First-principles data

We ran rev-vdW-DF2 on C absorbed interstitially beneath the Si/Ti mixed-terminated (131) surface of C54-type TiSi₂ (axes a < b < c, 1.4 C atoms/nm², most stable site up to 2.15 Å deep) (remark: a host atom moved far off its site) and found that its largest shift in a host atom's position is 1.40 angstrom and its lattice distortion energy of the host is 1.39 eV.
When the transition state for diffusion of B into the TiN(100) surface (1.4 B atoms/nm², between its most stable site on the surface and that up to 2.15 Å deep) is calculated with rev-vdW-DF2 (remark: magnetic, but relaxed without spin; the highest saddle may be that of a move along the surface; the saddle leads to a state with a displaced host atom), the largest shift in a host atom's position is 1.23 angstrom and the lattice distortion energy of the host is 4.61 eV.
When the S/Cu(100) penetration TS (1.7 S atoms/nm², between its most stable site on the surface and that 2.15 to 4.3 Å deep) is calculated with rev-vdW-DF2 (remark: the saddle leads to a state with a displaced host atom), the largest shift in a host atom's position is 0.55 angstrom and the lattice distortion energy of the host is 2.22 eV.
When F occupying an interstitial site under the N-terminated (101̄1) surface of epsilon-TaN (the most weakly bound atom of an adsorbed layer of 9.5 F atoms/nm² (8 per cell), with the others left on the surface, most stable site up to 2.15 Å deep) is calculated with rev-vdW-DF2 (remark: metastable, as a structure with another adatom moved lies lower), the maximum displacement of a substrate atom due to all F atoms in the supercell is 0.33 angstrom and the energy cost of the host-lattice distortion caused by all F atoms in the cell together is 2.38 eV.
When atomic O on the Ru(10-10) surface (the most weakly bound atom of an adsorbed layer of 4.3 O atoms/nm² (3 per cell), with the others left on the surface, most stable site) is calculated with rev-vdW-DF2, the maximum displacement of a substrate atom due to all O atoms in the supercell is 0.14 angstrom and the energy cost of the host-lattice distortion caused by all O atoms in the cell together is 0.27 eV.
We ran rev-vdW-DF2 on nitrogen interstitial in the subsurface region of Mo(100) (the most weakly bound atom of an adsorbed layer of 5.0 N atoms/nm² (4 per cell), with the others left on the surface, most stable site up to 2.15 Å deep) and found that its maximum displacement of a substrate atom due to all N atoms in the supercell is 0.42 angstrom and its energy cost of the host-lattice distortion caused by all N atoms in the cell together is 2.72 eV.
When the TS geometry for migration of atomic nitrogen into the Ti₅Si₃(0001) surface terminated by both Si and Ti (the most weakly bound atom of an adsorbed layer of 4.2 N atoms/nm² (2 per cell), with the others left on the surface, between its most stable site on the surface and that up to 2.15 Å deep) is calculated with rev-vdW-DF2 (remark: a whole plane shifted sideways, so it may depend on the slab's size), the maximum displacement of a substrate atom due to all N atoms in the supercell is 0.83 angstrom and the energy cost of the host-lattice distortion caused by all N atoms in the cell together is 1.67 eV.
When Ni-terminated δ-Ni₂Si(100) slab with F in a subsurface interstitial position (axes b < a < c, the most weakly bound atom of an adsorbed layer of 9.6 F atoms/nm² (5 per cell), with the others left on the surface, most stable site up to 2.15 Å deep) is calculated with rev-vdW-DF2 (remark: the layer reconstructs the surface, and other reconstructions may be lower; a whole plane shifted sideways, so it may depend on the slab's size), the maximum displacement of a substrate atom due to all F atoms in the supercell is 1.36 angstrom and the energy cost of the host-lattice distortion caused by all F atoms in the cell together is 3.07 eV.